First-principles data

When Ba<sub>4</sub>H<sub>6</sub>O (P6<sub>3</sub>mc, no. 186) (wavelength: 589) is calculated with HSE06 with independent particles, at 589 nm, the HSE06 refractive index at 589 nm (for photon energies below the direct gap) is 1.92 and the birefringence Δn at 589 nm from the HSE06 band structure (for a photon energy below the direct gap) is 0.015.